Relaxed structures from a DFT study of an O vacancy near the interface of HfO2 on GaN(0001)

They can include metastable forms and reference structures, such as a clean host or a free molecule. Learned potentials proposed many of the starting structures, and made any amorphous part.

A periodic cell (Ga75H4Hf36N75O72, charge -2), relaxed in HSE06:
262
Lattice="11.4785 0 0 -0.4415 11.47 0 0.3635 -0.1144 23.3649" pbc="T T T"
N 6.724 0.432 0.084
N 8.936 2.618 0.104
N 5.768 3.403 0.101
N 4.89 6.408 0.143
N 10.259 7.884 0.089
N 0.999 10.274 0.106
N 0.591 1.631 0.183
N 2.575 4 0.168
N 10.967 4.734 0.196
N 1.855 7.053 0.164
N 7.007 8.645 0.206
N 4.17 9.362 0.216
N 3.663 1.003 0.335
N 8.007 5.649 0.277
N 9.339 10.947 0.319
Ga 4.371 4.594 0.742
Ga 0.561 8.445 0.695
Ga 8.831 9.09 0.712
Ga 8.485 0.859 0.791
Ga 10.722 2.928 0.83
Ga 7.536 3.803 0.793
Ga 1.26 5.292 0.814
Ga 9.831 6.128 0.834
Ga 5.845 10.085 0.841
Ga 2.801 10.615 0.752
Ga 5.392 1.645 0.86
Ga 2.26 2.228 0.921
Ga 3.56 7.632 0.908
Ga 6.633 6.874 0.953
Ga -0.323 11.414 0.969
N 4.451 4.59 2.74
N 0.518 8.406 2.705
N 8.889 9.148 2.717
N 2.739 10.683 2.748
N 8.472 0.773 2.752
N 5.384 1.551 2.796
N 2.278 2.267 2.847
N 10.681 3.01 2.797
N 7.577 3.827 2.763
N 1.36 5.334 2.777
N 9.777 6.116 2.787
N 3.585 7.637 2.833
N 5.833 9.988 2.797
N 6.67 6.868 2.855
N -0.368 11.429 2.868
Ga 6.718 0.285 3.433
Ga 3.619 0.988 3.415
Ga 8.905 2.545 3.416
Ga 5.801 3.345 3.407
Ga 2.7 4.075 3.414
Ga 11.087 4.813 3.417
Ga 8.024 5.598 3.442
Ga 4.894 6.348 3.443
Ga 1.8 7.119 3.408
Ga 10.231 7.908 3.385
Ga 7.139 8.678 3.412
Ga 4.063 9.434 3.41
Ga 0.989 10.153 3.417
Ga 9.316 10.924 3.408
Ga 0.509 1.758 3.468
N 6.714 0.248 5.373
N 3.614 0.995 5.358
N 0.505 1.765 5.398
N 8.906 2.532 5.37
N 5.816 3.314 5.359
N 2.713 4.072 5.367
N 11.097 4.822 5.373
N 8.019 5.595 5.388
N 4.918 6.359 5.384
N 1.82 7.115 5.367
N 10.224 7.892 5.351
N 7.139 8.654 5.365
N 4.055 9.413 5.365
N 0.966 10.164 5.368
N 9.328 10.933 5.358
Ga 8.476 0.752 6.032
Ga 5.38 1.517 5.986
Ga 2.283 2.273 5.989
Ga 10.664 3.046 6.042
Ga 7.59 3.803 6.02
Ga 4.482 4.575 6.005
Ga 1.379 5.333 6.025
Ga 9.791 6.108 6.021
Ga 6.687 6.875 6.015
Ga 3.587 7.634 6.008
Ga 0.503 8.387 6.019
Ga 8.9 9.156 6.023
Ga 5.819 9.928 6.005
Ga 2.731 10.684 6.005
Ga 11.102 11.438 5.993
N 11.541 -0.031 7.926
N 5.391 1.495 7.918
N 2.287 2.27 7.917
N 4.499 4.568 7.942
N 5.815 9.915 7.948
N 2.728 10.685 7.946
N 8.485 0.739 7.979
N 10.681 3.045 7.986
N 7.612 3.789 7.965
N 1.383 5.324 7.981
N 9.787 6.099 7.972
N 6.681 6.875 7.967
N 3.583 7.627 7.964
N 0.498 8.378 7.968
N 8.898 9.152 7.972
Ga 5.828 3.274 8.547
Ga 6.709 0.224 8.593
Ga 3.618 1.018 8.565
Ga 0.528 1.749 8.606
Ga 2.73 4.038 8.565
Ga 8.014 5.594 8.587
Ga 4.912 6.354 8.601
Ga 1.82 7.107 8.62
Ga 10.206 7.878 8.642
Ga 7.135 8.66 8.636
Ga 4.053 9.412 8.595
Ga 0.946 10.181 8.559
Ga 9.364 10.926 8.636
Ga 8.947 2.511 8.673
Ga 11.092 4.818 8.685
N 6.722 0.199 10.527
N 3.648 1.033 10.482
N 0.586 1.708 10.516
N 5.838 3.256 10.464
N 2.773 4.029 10.491
N 7.982 5.594 10.524
N 4.042 9.415 10.544
N 0.952 10.172 10.483
N 8.959 2.495 10.632
N 4.887 6.354 10.561
N 1.806 7.099 10.594
N 10.196 7.889 10.591
N 7.121 8.67 10.584
N 9.383 10.917 10.59
N 11.094 4.858 10.651
Ga 7.593 3.776 11.052
Ga 4.533 4.518 11.109
Ga 6.678 6.885 11.146
Ga 0.481 8.435 11.116
Ga 2.713 10.729 11.052
Ga 11.592 -0.021 11.212
Ga 8.479 0.691 11.16
Ga 5.413 1.492 11.161
Ga 2.317 2.283 11.215
Ga 1.443 5.236 11.155
Ga 3.566 7.651 11.185
Ga 9.721 6.112 11.268
Ga 8.888 9.157 11.331
Ga 5.785 9.942 11.26
Ga 10.898 3.037 11.562
O 2.534 11.009 12.839
O 7.522 3.716 12.914
O 4.82 4.232 12.936
O 2.118 5.315 12.934
H 8.852 9.248 12.886
O 5.47 1.238 12.964
O 9.268 6.296 13.034
O 6.411 6.879 12.988
O 0.649 8.634 12.991
O 0.362 0.069 13.093
O 8.306 0.561 13.089
O 2.724 2.381 13.089
O 3.404 7.879 13.072
O 5.667 9.9 13.12
Hf 8.82 2.43 13.836
Hf 0.559 1.978 13.858
Hf 1.552 7.058 13.895
Hf 3.948 0.831 14.104
Hf 6.416 5.078 14.081
Hf 5.133 8.001 14.185
Hf 3.302 4.284 14.277
Hf 1.238 10.247 14.306
O 4.697 6.033 14.618
Hf 6.871 11.054 14.584
O 11.439 6.005 14.663
O 9.072 4.098 14.946
Hf 9.42 6.194 14.96
O 6.801 8.988 14.991
O 1.93 0.855 15.105
O 1.427 3.411 15.094
O 3.095 10.45 15.148
O 10.388 1.829 15.32
O 4.063 2.494 15.448
O 2.403 5.885 15.423
O 7.748 1.735 15.53
O 1.449 8.286 15.482
O 5.597 0.349 15.551
O 7.431 6.269 15.566
O 6.018 4.086 15.792
O -0.131 10.182 15.783
O 8.538 10.721 15.868
O 4.269 8.344 16.13
O 9.693 7.95 16.202
Hf 0.671 4.91 16.274
Hf 10.724 0.212 16.625
Hf 6.026 2.199 16.674
Hf 7.843 8.849 16.658
Hf 9.319 3.105 16.798
O 9.912 5.287 16.815
Hf 4.197 10.352 16.829
Hf 2.534 2.1 16.858
Hf 2.962 7.069 17.011
Hf 0.007 8.58 17.123
O 2.409 4.196 17.247
O 6.234 10.124 17.162
O 4.578 5.801 17.343
Hf 6.622 5.442 17.416
O 0.722 6.555 17.466
O 0.849 1.262 17.555
O 7.523 3.448 17.57
O 11.272 3.632 17.583
O 3.517 0.429 17.692
O 6.902 7.486 17.901
O 2.058 8.849 17.879
O 9.799 1.445 18.004
O 10.646 10.195 18.149
O 4.314 2.702 18.155
O 6.124 0.898 18.349
O 8.219 9.548 18.666
Hf 3.704 4.595 18.806
Hf 10.312 5.598 18.781
O 8.35 5.763 18.818
O 4.417 9.873 18.864
O 2.981 6.615 19.111
O 10.439 7.614 19.098
Hf 11.507 2.329 19.187
O 5.78 4.752 19.23
Hf 6.406 10.538 19.158
O 1.932 3.15 19.466
Hf 4.36 1.019 19.597
O 10.071 3.769 19.674
Hf 7.919 7.564 19.721
Hf 2.856 8.899 19.716
Hf 9.686 10.475 19.908
O 11.463 0.563 20.242
O 8.396 0.159 20.413
O 6.462 8.896 20.435
O 2.401 10.696 20.385
O 5.541 2.436 20.726
O 5.765 0.009 20.751
O 1.376 7.924 20.864
O 3.829 4.679 20.97
O 9.068 8.741 20.974
Hf 6.107 4.357 21.124
O 1.2 5.205 21.131
O 9.949 5.943 21.071
O 4.023 7.931 21.112
O 2.88 1.519 21.196
O 6.844 6.431 21.166
O 11.178 9.864 21.215
O 11.549 2.799 21.342
O 7.91 3.399 21.274
Hf 10.855 7.801 21.268
Hf 2.652 6.427 21.448
Hf 7.123 1.316 21.483
Hf 1.999 3.361 21.524
Hf 1.453 -0.054 21.573
Hf 9.956 3.969 21.69
Hf 5.783 8.013 22.059
H 3.977 1.007 22.686
H 8.257 5.769 22.652
H 9.796 10.829 22.673

A periodic cell (Ga75H4Hf36N75O73), relaxed in r2SCAN:
263
Lattice="11.4785 0 0 -0.4415 11.47 0 0.3635 -0.1144 23.3649" pbc="T T T"
N 6.705 0.435 0.083
N 8.974 2.621 0.129
N 5.773 3.402 0.091
N 2.557 4.024 0.076
N 10.239 7.879 0.071
N 0.984 10.264 0.087
N 0.565 1.645 0.204
N 10.985 4.738 0.168
N 4.84 6.437 0.189
N 1.808 7.043 0.206
N 6.971 8.658 0.21
N 4.124 9.369 0.201
N 7.997 5.654 0.277
N 9.325 10.949 0.292
N 3.665 1.008 0.392
Ga 4.375 4.602 0.704
Ga 0.524 8.448 0.708
Ga 8.8 9.095 0.672
Ga 8.475 0.865 0.782
Ga 7.541 3.804 0.783
Ga 1.243 5.266 0.84
Ga 9.826 6.119 0.819
Ga 5.815 10.101 0.836
Ga 2.779 10.629 0.771
Ga 5.392 1.659 0.876
Ga 2.237 2.235 0.897
Ga 10.744 2.938 0.867
Ga 6.614 6.881 0.947
Ga 3.528 7.65 0.946
Ga -0.342 11.433 0.946
N 8.455 0.788 2.748
N 4.429 4.604 2.721
N 0.49 8.424 2.706
N 8.866 9.167 2.694
N 5.371 1.571 2.81
N 2.259 2.295 2.835
N 10.665 3.035 2.823
N 7.564 3.843 2.758
N 1.344 5.341 2.788
N 9.765 6.129 2.777
N 5.802 10.006 2.793
N 2.708 10.699 2.76
N 6.652 6.885 2.853
N 3.554 7.661 2.858
N -0.389 11.444 2.857
Ga 6.699 0.302 3.426
Ga 3.599 1.012 3.403
Ga 8.884 2.562 3.412
Ga 5.784 3.369 3.393
Ga 2.69 4.089 3.415
Ga 11.065 4.834 3.429
Ga 8.007 5.617 3.426
Ga 4.874 6.363 3.428
Ga 1.77 7.137 3.409
Ga 10.199 7.927 3.371
Ga 7.118 8.699 3.395
Ga 4.039 9.459 3.417
Ga 0.958 10.172 3.417
Ga 9.298 10.938 3.394
Ga 0.495 1.771 3.461
N 10.195 7.92 5.344
N 6.687 0.278 5.372
N 3.588 1.024 5.358
N 0.481 1.788 5.403
N 8.877 2.562 5.376
N 5.791 3.347 5.351
N 2.69 4.097 5.371
N 11.07 4.851 5.389
N 7.996 5.627 5.379
N 4.895 6.389 5.376
N 1.79 7.144 5.368
N 7.116 8.687 5.358
N 4.031 9.444 5.368
N 0.935 10.191 5.372
N 9.308 10.961 5.355
Ga 11.517 -0.007 5.992
Ga 8.45 0.774 6.011
Ga 5.357 1.553 5.97
Ga 2.258 2.3 5.978
Ga 10.637 3.069 6.028
Ga 7.558 3.843 6
Ga 4.461 4.606 5.987
Ga 1.357 5.363 6.009
Ga 9.758 6.145 6.011
Ga 6.665 6.909 5.997
Ga 3.562 7.664 5.987
Ga 0.47 8.415 6.01
Ga 8.876 9.186 6.013
Ga 5.795 9.959 5.992
Ga 2.701 10.71 5.99
N 11.517 0.005 7.945
N 5.363 1.549 7.917
N 2.254 2.302 7.923
N 4.468 4.61 7.929
N 3.556 7.666 7.947
N 5.787 9.961 7.941
N 2.693 10.71 7.937
N 8.452 0.771 7.968
N 10.64 3.073 8.003
N 7.564 3.849 7.958
N 1.355 5.363 7.974
N 9.752 6.147 7.974
N 6.661 6.92 7.96
N 0.463 8.415 7.965
N 8.879 9.195 7.973
Ga 3.594 1.033 8.522
Ga 5.788 3.332 8.547
Ga 2.709 4.081 8.531
Ga 6.674 0.269 8.571
Ga 0.503 1.774 8.577
Ga 8.86 2.553 8.599
Ga 11.059 4.876 8.618
Ga 7.983 5.645 8.594
Ga 4.888 6.398 8.565
Ga 1.795 7.156 8.591
Ga 7.111 8.711 8.616
Ga 4.028 9.448 8.574
Ga 0.921 10.205 8.564
Ga 9.331 10.967 8.636
Ga 10.18 7.923 8.651
N 3.609 1.035 10.448
N 6.68 0.282 10.517
N 0.529 1.769 10.547
N 5.79 3.341 10.487
N 2.738 4.065 10.473
N 4.864 6.403 10.519
N 4.025 9.455 10.527
N 0.923 10.203 10.501
N 8.846 2.55 10.584
N 11.051 4.876 10.616
N 7.96 5.661 10.553
N 1.774 7.14 10.567
N 10.174 7.925 10.614
N 7.101 8.747 10.566
N 9.349 10.981 10.6
Ga 5.359 1.56 11.118
Ga 2.317 2.287 11.076
Ga 10.655 3.047 11.064
Ga 7.519 3.874 11.109
Ga 4.488 4.608 11.112
Ga 1.401 5.303 11.069
Ga 6.634 6.969 11.118
Ga 3.548 7.686 11.146
Ga 2.691 10.738 11.07
Ga 11.561 -0.025 11.249
Ga 8.423 0.726 11.175
Ga 0.46 8.463 11.161
Ga 5.763 10.019 11.22
Ga 9.693 6.167 11.308
Ga 8.859 9.206 11.344
O 5.265 1.518 12.916
O 10.601 2.715 12.895
O 1.822 5.163 12.892
O 6.33 7.057 12.943
H 8.834 9.29 12.891
O 2.553 10.967 12.87
O 2.396 2.368 12.99
O 7.508 3.885 13.006
O 4.644 4.493 13.002
O 3.403 7.825 13.005
O 0.66 8.558 13.047
O 0.343 -0.057 13.111
O 8.323 0.694 13.102
O 9.392 6.25 13.113
O 5.634 10.151 13.083
Hf 8.794 2.595 13.862
Hf 1.571 6.964 13.884
Hf 0.567 1.724 14.03
Hf 3.988 0.763 14.142
Hf 3.049 3.996 14.123
Hf 5.148 8.352 14.079
Hf 6.27 5.319 14.155
Hf 1.392 10.061 14.426
Hf 7.057 11.143 14.687
O 0.028 6.075 14.935
O 4.807 6.467 14.868
O 6.941 9.083 14.853
Hf 9.459 6.109 15.046
O 1.958 0.666 15.111
O 9.475 4.007 15.075
O 3.313 10.385 15.125
O 10.491 1.589 15.329
O 1.376 3.223 15.269
O 2.528 5.612 15.329
O 3.96 2.516 15.41
O 1.946 8.145 15.406
O 5.691 0.482 15.474
O 7.468 6.37 15.491
O 7.898 1.771 15.557
O 6.263 4.043 15.702
O -0.011 9.944 15.874
O 8.659 10.655 15.872
O 4.639 8.569 16.14
O 9.651 7.867 16.233
Hf 0.823 4.876 16.419
Hf 3.614 6.954 16.547
Hf 7.817 8.733 16.607
Hf 10.805 0.017 16.672
Hf 5.951 2.267 16.695
Hf 9.249 2.936 16.913
Hf 4.38 10.523 16.877
Hf 2.549 2.138 17.045
O 9.127 5.147 17.122
O 6.41 10.22 17.098
O 4.865 5.553 17.215
Hf 11.357 8.427 17.393
O 0.824 1.226 17.494
O 2.391 4.233 17.479
Hf 6.972 5.322 17.519
O 11.148 3.686 17.571
O 3.497 0.445 17.677
O 0.26 6.362 17.652
O 7.45 3.192 17.755
O 7.021 7.383 17.918
O 9.843 1.3 18.042
O 1.71 8.884 17.968
O 4.434 2.808 18.08
O 5.947 0.737 18.229
O 10.591 10.138 18.251
O 3.251 6.805 18.606
O 8.192 9.51 18.706
O 4.449 9.676 18.741
Hf 3.825 4.815 18.843
Hf 10.204 5.45 18.861
Hf 11.521 2.185 19.172
O 5.877 4.831 19.229
O 10.169 7.569 19.177
Hf 6.384 10.509 19.174
O 2.194 2.428 19.304
O 8.246 5.653 19.313
Hf 2.836 8.741 19.538
Hf 4.278 1.134 19.594
O 10.014 3.546 19.676
Hf 7.908 7.596 19.788
Hf 9.616 10.44 19.985
O 2.426 10.576 20.322
O 8.323 0.134 20.409
O 11.371 0.566 20.38
O 1.846 4.979 20.371
O 6.4 8.896 20.461
O 5.553 2.468 20.644
O 5.687 0.015 20.693
O 1.381 7.64 20.793
O 4.123 4.714 21.044
Hf 6.244 4.413 21.091
O 10.278 5.76 21.087
O 3.994 7.728 21.051
O 9.041 8.753 21.11
O 11.275 9.754 21.083
O 0.298 2.943 21.247
O 7.958 3.294 21.304
O 6.848 6.475 21.314
Hf 10.857 7.756 21.269
O 2.998 1.382 21.365
Hf 2.241 3.259 21.391
Hf 7.051 1.304 21.474
Hf 1.079 11.273 21.533
Hf 2.713 6.346 21.591
Hf 10.012 3.831 21.7
Hf 5.726 8.023 22.094
H 9.77 10.887 22.645
H 3.975 0.979 22.736
H 8.243 5.769 22.651
